First-principles data

compound, symmetry, case, functional, remark, result
Bi1 Sb3 Se2 Te4, -, "neutral Sb_Se center (next to 1 Bi and 5 Sb) in a sheet, 20-atom cell", HSEsol, -, calculated largest gap near EF 0.482 eV; calculated E_gap (HOMO-LUMO) 0.000 eV
V2MoRu, Fm-3m, -, r²SCAN, -, N(E) within ~0.4 eV of EF 0.587 states/eV per atom
(112̄0) Ga3 In1 P4 surface, P3m1, 7.9 Å film, HSE06@PBE, -, ionization potential 5.90 eV
NiO, R-3m, "Sb substituting for Ni, 1 in 14", GGA-PBEsol, "doubtful: the moment doesn't fit the electron count, so bands are partly filled on this k-mesh", net spin magnetisation per cell 1.434 μ_B; maximum spin magnetic moment on a single atom 1.268 μ_B
(110) Hf1 Si4 Ti1 surface, F222, 6.3 Å film, PET-OMat-S (machine-learned potential), -, specific surface energy 1.95 J/m^2
Si4 Ti1 V1, F222, -, GGA-PBEsol, -, formation energy -0.62 eV per atom
Mo2SiGe, P21, "(100) surface, 14.8 Å film", r²SCAN, -, N(E) within ~0.2 eV of EF 0.636 states/eV per atom
KH2OCl3, Pc, -, GGA-PBEsol, doubtful, directionally averaged hole effective mass (harmonic mean) 6.957 mₑ
Al1 As3 Ga5 P3, Pm, "neutral V_As center (site 2 of 3), 24-atom cell, from the pure elements", PBE+D3(BJ), doubtful: it includes the strain energy of another functional's geometry, defect formation enthalpy ΔHf 3.38 eV
Cu2 O1, Pn3̄m, "P_O center, 1 in 8", SevenNet-0 (machine-learned potential), -, substitution energy 1.89 eV
(100) Hf1 O10 Zr4 surface, I4/m, 8.0 Å film, GGA-PBEsol, -, ionization potential 4.08 eV
(110) CsCl-type RuTi surface, -, 8.6 Å film, r²SCAN, -, N(E) within ~0.2 eV of EF 0.650 states/eV per atom
β-Si3N4, P63/m, "Ge substituting for N (site 1 of 2), 1 in 16", mBJ, doubtful, net spin magnetisation per cell 0.500 μ_B; maximum spin magnetic moment on a single atom 0.204 μ_B
C1 Ge2 O2, I4̄m2, "freestanding sheet, 2 layers", PBE+D3(BJ), doubtful, directionally averaged hole effective mass (harmonic mean) 0.577 mₑ
Hg3 Li4 Mg1, Im3̄m, -, r²SCAN, -, B0 35 GPa
Al3 Co2 In1 Ni2, I4mm, -, PET-OMat-S (machine-learned potential), -, transverse sound velocity vt of the polycrystalline aggregate 2.939 km s⁻¹; Debye temperature derived from elastic moduli 419.5 K
C1 Sn1, P6₃mc, "vanadium replacing Sn (site 2 of 2), under +0.8% of biaxial strain in the (0001) plane, 25% V", GGA-PBE, -, calculated largest gap near EF 0.481 eV; calculated E_gap (HOMO-LUMO) 0.000 eV
(112̄0) CuPt-ordered Ga₂PAs surface, -, 8.0 Å film, PBE+D3, doubtful: it includes the strain energy of another functional's geometry, specific surface energy 0.82 J/m^2
Ge1 Hf2 N8 Si2 Sn1, Pm, -, GGA-PBE, -, average volume per atom 14.2 Å3/atom
K, Im-3m, "(110) surface, 7.5 Å film", GGA-PBE, -, N(E) within ~0.2 eV of EF 0.892 states/eV per atom
Ag6LiInS4, I222, -, GGA-PBE, -, me* 1.36 mₑ
Mo3WS5Se3, P3m1, "neutral S-on-Se antisite (site 2 of 3), 36-atom cell", HSE, -, calculated largest gap near EF 1.190 eV; calculated E_gap (HOMO-LUMO) 1.190 eV
Mg4SnGeSi2N8, P1, "neutral Ge-on-Si antisite (site 1 of 2), 32-atom cell", LDA, -, calculated largest gap near EF 2.888 eV; calculated E_gap (HOMO-LUMO) 2.888 eV
Co2 Hf1, Fd3̄m, "neutral Hᵢ center, 24-atom cell, Hf-rich", GGA-PBEsol, -, defect formation enthalpy ΔHf 0.11 eV
(100) As2 Ta1 surface, C2/m, 12.2 Å film, GGA-PBEsol, -, average nearest-neighbor distance 2.605 angstrom; height difference between the highest and lowest nuclei in the film 10.58 angstrom; smallest interatomic separation 2.507 angstrom
Fe2 Ni1 O3, I4/mmm, -, PET-OMat-S (machine-learned potential), -, B0 150 GPa
(100) Al2 Ge1 Lu2 Si1 surface, Imm2, 7.9 Å film, RPBE+D3, doubtful: it includes the strain energy of another functional's geometry, specific surface energy 1.36 J/m^2
tetradymite-type Sb₂SeTe₂, -, "freestanding sheet, 2 layers", LDA, -, conduction band minimum below the vacuum level 4.44 eV
O6 Pb2 Ti1 Zr1, I4mm, "vanadium replacing Zr, 1 in 4", r²SCAN, doubtful, calculated largest gap near EF 1.236 eV
(110) CuAu-type LiBi surface, -, 7.1 Å film, r²SCAN, doubtful, work function Φ 4.40 eV
Cd1 S1 Se1 Te2 Zn3, Cm, "Br_S center, 1 in 4", r²SCAN, -, substitution energy 1.28 eV
antifluorite Be2B, Fm-3m, "Si substituting for Be, 1 in 32", GGA-PBEsol, -, N(E) within ~0.4 eV of EF 0.252 states/eV per atom